Relaxed structures from a DFT study of Cd on Ga's site at the Ga core of the 90° Shockley partial in GaSb (F-43m)

They can include metastable forms and reference structures, such as a clean host or a free molecule. Learned potentials proposed many of the starting structures, and made any amorphous part.

The defect in the dipole's cell (CdGa287Sb288, net moment 1 μB), relaxed in r2SCAN:
576
Lattice="21.2393 -21.3152 0.0118 23.7565 21.3152 -0.032 0 0 17.3492" pbc="T T T"
Sb 22.118 -18.207 0.013
Ga 24.596 -17.312 0.012
Sb 24.488 -14.656 0.009
Sb 16.974 -14.634 0.014
Ga 19.484 -13.747 0.015
Ga 26.955 -13.726 0.003
Sb 11.882 -11.086 0.027
Sb 19.444 -11.084 0.013
Sb 26.92 -11.084 0.002
Ga 21.954 -10.205 0.008
Sb 29.427 -7.572 -0.002
Sb 21.986 -7.545 0.01
Ga 24.493 -6.658 0.004
Ga 31.917 -6.708 0.018
Ga 9.308 -6.608 0.025
Ga 16.985 -6.638 0.003
Sb 31.965 -4.057 0.018
Sb 24.614 -3.996 0.004
Sb 9.223 -3.942 0.031
Ga 4.114 -3.107 0.006
Ga 19.675 -3.107 -0.006
Ga 27.124 -3.1 -0.005
Sb 20.023 -0.458 -0.003
Ga 1.224 0.45 0.033
Sb 22.864 3.105 -0.006
Sb 38.35 3.066 0.007
Ga 25.386 4.012 -0.005
Ga 40.846 4.021 -0.008
Ga 18.013 4.063 -0.004
Sb 33.1 6.608 0.025
Sb 18.073 6.693 0.001
Sb 25.504 6.669 -0.003
Ga 35.629 7.533 -0.002
Ga 20.556 7.568 -0.005
Ga 28.025 7.551 0.002
Sb 13.124 10.178 -0.018
Sb 20.574 10.212 0
Sb 28.065 10.214 -0.001
Ga 15.608 11.042 0.023
Ga 23.059 11.109 -0.008
Ga 30.582 11.104 0.015
Sb 23.016 13.763 -0.011
Sb 30.557 13.774 -0.001
Ga 18.05 14.572 -0.015
Ga 25.506 14.654 -0.013
Sb 25.382 17.311 -0.026
Ga 20.395 18.183 -0.017
Sb 3.763 -0.45 0.095
Ga 8.603 0.422 0.068
Ga 33.076 3.914 0.07
Sb 15.58 13.679 0.066
Ga 34.463 -3.263 0.189
Ga 14.984 0.681 0.309
Sb 34.983 -0.683 0.694
Ga 12.69 0.697 1.278
Sb 37.622 -0.657 1.92
Sb 13.26 -3.812 1.966
Sb 11.885 3.176 2.005
Sb 30.627 -11.109 2.148
Ga 13.178 -6.497 2.095
Ga 15.864 -3.039 2.12
Sb 31.105 -0.5 2.122
Ga 26.283 0.46 2.093
Ga 42.51 0.473 2.14
Ga 7.036 4.043 2.123
Ga 14.307 4.143 2.124
Ga 9.417 7.576 2.102
Ga 24.109 18.193 2.148
Sb 18.387 -18.191 2.18
Ga 20.877 -17.292 2.183
Sb 20.752 -14.64 2.179
Sb 28.189 -14.632 2.154
Ga 15.657 -13.786 2.183
Ga 23.245 -13.757 2.174
Sb 15.65 -11.097 2.177
Sb 23.201 -11.101 2.173
Ga 33.125 -10.295 2.16
Ga 18.175 -10.2 2.183
Ga 25.69 -10.207 2.173
Ga 10.625 -10.14 2.198
Sb 33.112 -7.668 2.166
Sb 25.715 -7.555 2.171
Sb 18.21 -7.527 2.191
Sb 10.635 -7.44 2.193
Ga 20.739 -6.655 2.18
Ga 28.209 -6.678 2.163
Sb 5.402 -3.979 2.178
Sb 20.868 -3.992 2.187
Sb 28.304 -4.021 2.164
Ga 38 -3.273 2.168
Ga 30.797 -3.158 2.188
Ga 7.899 -3.056 2.227
Ga 23.395 -3.095 2.17
Sb 16.423 -0.419 2.233
Sb 23.733 -0.445 2.15
Ga 5.079 0.451 2.246
Ga 18.911 0.452 2.196
Sb 4.596 3.096 2.169
Sb 19.163 3.107 2.167
Sb 26.641 3.106 2.151
Ga 36.935 3.866 2.168
Ga 21.656 4.003 2.166
Ga 29.211 3.969 2.16
Sb 29.299 6.644 2.163
Sb 36.885 6.576 2.159
Sb 21.767 6.658 2.165
Sb 14.354 6.756 2.165
Ga 31.843 7.512 2.206
Ga 16.851 7.558 2.172
Ga 24.263 7.561 2.165
Sb 16.853 10.191 2.187
Sb 24.3 10.219 2.164
Sb 31.87 10.207 2.182
Ga 19.33 11.086 2.17
Ga 26.804 11.111 2.164
Sb 19.286 13.732 2.169
Sb 26.774 13.773 2.16
Ga 21.759 14.635 2.161
Ga 29.281 14.674 2.168
Sb 21.642 17.288 2.15
Sb 23.77 20.852 2.159
Ga 35.586 -6.82 2.276
Sb 34.289 3.011 2.292
Sb 35.558 -4.189 2.376
Sb 7.663 -0.383 2.396
Ga 33.55 0.445 2.611
Sb 12.726 -0.272 3.803
Sb 41.223 -0.464 4.245
Ga 29.875 0.448 4.242
Ga 38.65 0.454 4.201
Ga 10.683 4.082 4.223
Sb 22.127 -18.204 4.35
Ga 24.604 -17.308 4.349
Sb 24.481 -14.659 4.343
Sb 16.97 -14.647 4.345
Ga 19.482 -13.757 4.345
Ga 26.96 -13.774 4.336
Sb 19.446 -11.096 4.344
Sb 26.906 -11.128 4.336
Ga 29.387 -10.259 4.321
Ga 21.955 -10.214 4.341
Ga 14.392 -10.135 4.333
Sb 21.989 -7.555 4.34
Sb 29.381 -7.627 4.33
Sb 14.401 -7.439 4.31
Ga 31.88 -6.855 4.334
Ga 24.491 -6.659 4.337
Sb 31.881 -4.237 4.331
Sb 24.613 -4.002 4.332
Ga 19.611 -3.085 4.349
Ga 27.116 -3.109 4.328
Cd 11.925 -2.975 4.271
Sb 27.388 -0.455 4.303
Ga 1.247 0.458 4.328
Sb 15.476 3.142 4.275
Sb 22.873 3.102 4.332
Sb 38.318 3.099 4.321
Sb 8.213 3.197 4.319
Ga 17.958 4.006 4.333
Ga 25.397 4.002 4.323
Ga 40.842 4.008 4.308
Sb 10.657 6.718 4.256
Sb 18.049 6.653 4.34
Sb 25.513 6.665 4.327
Ga 20.536 7.54 4.333
Ga 35.63 7.519 4.338
Ga 13.128 7.588 4.335
Ga 28.034 7.552 4.327
Sb 13.117 10.213 4.34
Sb 20.562 10.189 4.333
Sb 28.074 10.221 4.329
Ga 23.047 11.095 4.334
Ga 30.593 11.125 4.34
Sb 23.006 13.75 4.331
Sb 30.587 13.802 4.332
Ga 18.05 14.593 4.348
Ga 25.496 14.641 4.328
Sb 25.37 17.296 4.32
Ga 20.402 18.199 4.315
Sb 11.882 -11.094 4.358
Ga 16.951 -6.593 4.355
Ga 9.334 -6.518 4.366
Sb 39.211 -4.074 4.362
Sb 17.035 -3.92 4.364
Sb 9.241 -3.84 4.377
Ga 4.098 -3.123 4.355
Sb 3.754 -0.461 4.351
Sb 19.991 -0.438 4.418
Ga 15.172 0.488 4.376
Ga 22.54 0.452 4.357
Sb 30.438 3.064 4.357
Sb 33.094 6.599 4.407
Ga 15.618 11.025 4.366
Sb 15.6 13.653 4.407
Ga 34.289 -3.293 4.541
Ga 33.058 3.903 4.466
Ga 8.793 0.62 4.66
Sb 33.804 -0.698 5.065
Ga 11.088 0.624 5.675
Sb 31.153 -0.672 6.262
Sb 37.664 -0.504 6.434
Ga 42.489 0.457 6.419
Sb 11.84 3.125 6.377
Ga 9.427 7.565 6.441
Sb 18.359 -18.203 6.513
Ga 20.857 -17.307 6.516
Sb 20.739 -14.651 6.517
Sb 28.189 -14.625 6.518
Ga 23.235 -13.77 6.515
Ga 15.704 -13.735 6.511
Sb 15.672 -11.064 6.496
Sb 23.189 -11.113 6.513
Sb 30.63 -11.112 6.486
Ga 33.116 -10.26 6.521
Ga 10.623 -10.154 6.527
Ga 18.195 -10.189 6.51
Ga 25.679 -10.224 6.502
Sb 25.697 -7.574 6.506
Sb 33.108 -7.633 6.53
Sb 10.633 -7.458 6.523
Sb 18.228 -7.527 6.502
Ga 20.753 -6.654 6.507
Ga 28.19 -6.715 6.501
Ga 13.179 -6.538 6.524
Sb 28.255 -4.071 6.503
Sb 5.369 -4.016 6.537
Sb 20.88 -3.997 6.5
Sb 13.249 -3.869 6.549
Ga 30.743 -3.274 6.479
Ga 37.958 -3.17 6.51
Ga 7.852 -3.085 6.525
Ga 23.407 -3.101 6.502
Sb 23.756 -0.453 6.514
Ga 26.263 0.477 6.493
Sb 4.597 3.112 6.507
Sb 19.136 3.09 6.507
Sb 26.621 3.12 6.503
Ga 14.319 4.005 6.465
Ga 21.644 3.986 6.499
Ga 29.171 4.006 6.497
Ga 37.04 3.995 6.527
Ga 7.051 4.053 6.514
Sb 21.759 6.647 6.502
Sb 14.335 6.655 6.485
Sb 29.282 6.669 6.506
Sb 36.951 6.663 6.503
Ga 16.822 7.524 6.511
Ga 24.261 7.543 6.498
Ga 31.819 7.548 6.544
Sb 16.842 10.165 6.533
Sb 24.295 10.203 6.5
Sb 31.86 10.228 6.517
Ga 19.325 11.057 6.504
Ga 26.799 11.09 6.5
Sb 19.295 13.703 6.501
Sb 26.761 13.751 6.497
Ga 21.758 14.642 6.498
Ga 29.265 14.642 6.498
Sb 21.646 17.301 6.49
Ga 24.116 18.205 6.49
Sb 23.796 20.868 6.464
Ga 35.594 -6.808 6.58
Sb 35.564 -4.177 6.649
Ga 15.809 -3.016 6.582
Sb 7.339 -0.449 6.604
Ga 18.673 0.449 6.578
Ga 4.863 0.452 6.552
Sb 34.521 3.064 6.636
Sb 16.07 -0.346 6.72
Ga 35.237 0.491 6.945
Sb 11.071 -0.43 8.199
Ga 30.139 0.449 8.544
Ga 11.739 -3.032 8.578
Sb 27.555 -0.459 8.594
Sb 41.382 -0.466 8.626
Ga 38.9 0.438 8.553
Sb 30.476 3.091 8.636
Ga 10.695 4.078 8.557
Sb 10.649 6.707 8.607
Ga 13.133 7.55 8.649
Sb 22.118 -18.207 8.686
Ga 24.596 -17.312 8.684
Sb 24.488 -14.655 8.682
Sb 16.973 -14.634 8.685
Ga 19.484 -13.747 8.688
Ga 26.955 -13.726 8.674
Sb 11.882 -11.091 8.698
Sb 19.444 -11.085 8.684
Sb 26.92 -11.084 8.673
Ga 14.41 -10.199 8.679
Ga 21.954 -10.206 8.681
Ga 29.41 -10.216 8.654
Sb 29.426 -7.571 8.669
Sb 14.452 -7.528 8.655
Sb 21.985 -7.546 8.681
Ga 24.493 -6.658 8.678
Ga 31.916 -6.708 8.691
Ga 9.304 -6.616 8.694
Ga 16.986 -6.642 8.679
Sb 31.966 -4.056 8.689
Sb 39.201 -4.102 8.655
Sb 17.129 -3.98 8.679
Sb 24.614 -3.997 8.676
Sb 9.213 -3.95 8.692
Ga 4.111 -3.107 8.712
Ga 19.672 -3.108 8.683
Ga 27.123 -3.1 8.668
Sb 20.015 -0.459 8.672
Ga 8.602 0.421 8.744
Ga 1.228 0.451 8.707
Ga 22.527 0.457 8.657
Sb 8.275 3.101 8.656
Sb 22.862 3.103 8.672
Sb 38.349 3.066 8.68
Sb 15.526 3.23 8.676
Ga 33.075 3.913 8.745
Ga 25.384 4.011 8.671
Ga 40.846 4.022 8.664
Ga 18.003 4.054 8.673
Sb 33.099 6.606 8.7
Sb 18.07 6.686 8.68
Sb 25.503 6.667 8.673
Ga 28.024 7.549 8.678
Ga 35.628 7.529 8.671
Ga 20.553 7.564 8.672
Sb 13.123 10.178 8.658
Sb 20.572 10.209 8.677
Sb 28.063 10.212 8.675
Ga 15.607 11.042 8.7
Ga 23.057 11.107 8.669
Ga 30.58 11.1 8.688
Sb 15.58 13.679 8.742
Sb 23.015 13.762 8.667
Sb 30.553 13.77 8.674
Ga 18.05 14.572 8.661
Ga 25.506 14.653 8.667
Sb 25.38 17.31 8.667
Ga 20.396 18.183 8.66
Sb 3.769 -0.448 8.768
Ga 34.464 -3.262 8.862
Ga 14.953 0.668 8.997
Sb 34.983 -0.683 9.368
Ga 12.663 0.651 10.003
Sb 37.621 -0.655 10.593
Sb 13.233 -3.864 10.706
Sb 11.883 3.145 10.697
Sb 28.189 -14.628 10.825
Ga 23.245 -13.757 10.848
Sb 23.201 -11.102 10.845
Sb 30.626 -11.106 10.819
Ga 33.124 -10.292 10.834
Ga 25.691 -10.208 10.845
Sb 33.112 -7.666 10.84
Sb 25.716 -7.556 10.844
Ga 28.209 -6.678 10.836
Ga 13.178 -6.552 10.778
Sb 28.306 -4.021 10.836
Ga 37.998 -3.271 10.842
Ga 23.404 -3.096 10.845
Ga 15.863 -3.049 10.819
Sb 31.106 -0.501 10.796
Sb 23.736 -0.445 10.823
Ga 26.285 0.459 10.767
Ga 42.51 0.474 10.814
Sb 4.594 3.097 10.842
Sb 19.154 3.101 10.845
Sb 26.643 3.106 10.826
Ga 36.935 3.864 10.842
Ga 7.031 4.048 10.791
Ga 21.65 4 10.843
Ga 29.211 3.969 10.835
Ga 14.292 4.142 10.806
Sb 29.298 6.643 10.838
Sb 36.885 6.573 10.832
Sb 21.766 6.656 10.841
Sb 14.353 6.752 10.843
Ga 9.416 7.581 10.771
Ga 16.847 7.557 10.849
Ga 24.263 7.562 10.841
Sb 24.303 10.221 10.841
Ga 19.328 11.085 10.846
Ga 26.808 11.116 10.841
Sb 19.285 13.731 10.845
Sb 26.783 13.779 10.838
Ga 21.757 14.635 10.837
Ga 29.292 14.683 10.845
Sb 21.638 17.288 10.83
Ga 24.103 18.194 10.831
Sb 23.771 20.854 10.832
Sb 18.386 -18.19 10.853
Ga 20.877 -17.292 10.856
Sb 20.752 -14.64 10.852
Ga 15.66 -13.797 10.859
Sb 15.656 -11.111 10.854
Ga 10.624 -10.157 10.871
Ga 18.178 -10.207 10.858
Sb 10.635 -7.461 10.858
Sb 18.217 -7.534 10.864
Ga 20.745 -6.659 10.855
Sb 5.449 -3.967 10.873
Sb 20.881 -3.996 10.863
Ga 30.798 -3.159 10.861
Ga 7.963 -3.029 10.905
Sb 16.415 -0.431 10.907
Ga 18.907 0.445 10.872
Ga 5.08 0.453 10.921
Ga 31.842 7.509 10.881
Sb 16.853 10.189 10.864
Sb 31.869 10.204 10.855
Ga 35.585 -6.818 10.95
Sb 35.556 -4.187 11.049
Sb 34.29 3.01 10.967
Sb 7.671 -0.364 11.081
Ga 33.55 0.444 11.285
Sb 12.675 -0.384 12.539
Ga 12.084 -2.979 12.91
Sb 41.223 -0.462 12.919
Ga 29.876 0.447 12.917
Ga 38.65 0.455 12.876
Sb 15.442 3.099 12.949
Ga 10.672 4.099 12.891
Sb 10.656 6.729 12.925
Sb 22.126 -18.204 13.024
Ga 24.603 -17.307 13.023
Sb 16.972 -14.652 13.021
Sb 24.48 -14.658 13.017
Ga 19.484 -13.76 13.02
Ga 26.958 -13.773 13.009
Sb 11.883 -11.102 13.033
Sb 19.449 -11.099 13.019
Sb 26.906 -11.127 13.01
Ga 29.386 -10.258 12.993
Ga 14.397 -10.158 13.01
Ga 21.958 -10.217 13.016
Sb 21.993 -7.559 13.015
Sb 29.381 -7.625 13.004
Sb 14.415 -7.466 12.985
Ga 31.88 -6.854 13.008
Ga 24.495 -6.661 13.012
Ga 16.962 -6.607 13.03
Ga 9.391 -6.496 13.037
Sb 31.88 -4.237 13.006
Sb 39.206 -4.073 13.037
Sb 24.622 -4.005 13.006
Sb 17.057 -3.934 13.037
Sb 9.412 -3.786 13.04
Ga 4.111 -3.119 13.03
Ga 19.631 -3.087 13.023
Ga 27.122 -3.11 13.003
Sb 3.754 -0.459 13.025
Sb 27.389 -0.456 12.977
Ga 1.246 0.459 13.002
Ga 22.548 0.454 13.03
Sb 22.876 3.105 13.006
Sb 30.439 3.063 13.032
Sb 38.319 3.099 12.996
Sb 8.204 3.223 12.994
Ga 17.928 3.983 13.007
Ga 25.401 4.007 12.997
Ga 40.844 4.005 12.984
Sb 18.038 6.636 13.015
Sb 25.519 6.671 13.002
Ga 20.526 7.531 13.008
Ga 35.631 7.513 13.013
Ga 13.127 7.596 13.008
Ga 28.041 7.564 13.001
Sb 13.117 10.219 13.014
Sb 20.56 10.183 13.008
Sb 28.089 10.237 13.003
Ga 15.617 11.029 13.04
Ga 23.045 11.093 13.009
Ga 30.612 11.149 13.014
Sb 23.007 13.749 13.005
Sb 30.62 13.837 13.006
Ga 18.048 14.595 13.022
Ga 25.497 14.642 13.003
Sb 25.379 17.298 12.995
Ga 20.395 18.201 12.99
Sb 20 -0.44 13.091
Ga 15.159 0.428 13.055
Ga 33.059 3.901 13.141
Sb 33.094 6.597 13.082
Sb 15.599 13.656 13.081
Ga 34.288 -3.292 13.216
Ga 8.786 0.654 13.352
Sb 33.804 -0.697 13.74
Ga 11.068 0.645 14.352
Sb 31.153 -0.673 14.937
Sb 11.823 3.134 15.04
Sb 13.224 -3.858 15.146
Sb 37.664 -0.503 15.109
Ga 42.488 0.457 15.094
Ga 14.308 4.003 15.132
Ga 9.424 7.571 15.109
Sb 23.795 20.869 15.136
Sb 18.36 -18.203 15.19
Ga 20.858 -17.307 15.192
Sb 20.74 -14.651 15.194
Sb 28.186 -14.619 15.194
Ga 23.237 -13.77 15.19
Ga 15.706 -13.74 15.188
Sb 15.677 -11.07 15.174
Sb 23.191 -11.114 15.189
Sb 30.63 -11.107 15.16
Ga 33.116 -10.258 15.195
Ga 10.626 -10.16 15.202
Ga 18.198 -10.194 15.185
Ga 25.681 -10.225 15.178
Sb 25.699 -7.575 15.183
Sb 33.107 -7.631 15.205
Sb 10.636 -7.465 15.204
Sb 18.233 -7.531 15.181
Ga 20.758 -6.657 15.182
Ga 28.191 -6.717 15.177
Ga 13.174 -6.549 15.174
Sb 28.257 -4.072 15.181
Sb 5.424 -4.002 15.189
Sb 20.895 -4 15.172
Ga 30.745 -3.274 15.156
Ga 37.956 -3.169 15.185
Ga 7.926 -3.054 15.192
Ga 23.418 -3.101 15.175
Ga 15.821 -3.011 15.23
Sb 23.761 -0.453 15.188
Ga 4.854 0.449 15.231
Ga 18.691 0.45 15.25
Ga 26.266 0.478 15.167
Sb 4.592 3.111 15.183
Sb 19.136 3.092 15.177
Sb 26.624 3.121 15.176
Ga 21.644 3.988 15.17
Ga 29.173 4.007 15.17
Ga 37.041 3.994 15.203
Ga 7.039 4.061 15.19
Sb 21.761 6.649 15.175
Sb 14.331 6.652 15.154
Sb 29.284 6.671 15.18
Sb 36.952 6.662 15.18
Ga 16.818 7.523 15.182
Ga 24.263 7.547 15.171
Ga 31.82 7.55 15.217
Sb 16.841 10.164 15.205
Sb 24.301 10.207 15.173
Sb 31.862 10.231 15.192
Ga 19.323 11.057 15.176
Ga 26.806 11.098 15.173
Sb 19.294 13.702 15.174
Sb 26.773 13.759 15.168
Ga 21.756 14.642 15.17
Ga 29.279 14.655 15.169
Sb 21.642 17.3 15.16
Ga 24.111 18.206 15.156
Ga 35.593 -6.806 15.255
Sb 35.562 -4.175 15.324
Sb 7.335 -0.436 15.279
Sb 34.522 3.064 15.311
Sb 16.092 -0.35 15.394
Ga 35.238 0.491 15.62
Sb 11.077 -0.409 16.862
Ga 11.744 -3.008 17.223
Ga 38.9 0.438 17.229
Ga 30.139 0.45 17.219
Ga 10.677 4.092 17.214
Ga 14.408 -10.185 17.346
Ga 29.412 -10.218 17.332
Sb 14.445 -7.507 17.324
Sb 39.201 -4.102 17.329
Sb 17.131 -3.977 17.338
Sb 27.555 -0.458 17.27
Sb 41.383 -0.467 17.301
Ga 22.533 0.458 17.331
Sb 8.266 3.102 17.329
Sb 30.476 3.093 17.311
Sb 15.538 3.242 17.337
Sb 10.646 6.718 17.28
Ga 13.133 7.55 17.319
